Within the Bethe-Salpeter equation (on r2SCAN's bands), BiTaOF6 [Pnma] (gap: HSE06) is found to have a S1 exciton binding energy (BSE) of 1.944 eV, a first bright exciton energy above S1 of 0.000 meV, an energy difference ΔE between the first non-dark singlet state and the lowest singlet state of 0.000 meV, a total oscillator strength of the lowest bright exciton of 2.14 per nm³, a first bright exciton's oscillator strength in its most strongly absorbed polarisation of 6.4 per nm³ and an exciton singlet–triplet splitting of 188.4 meV.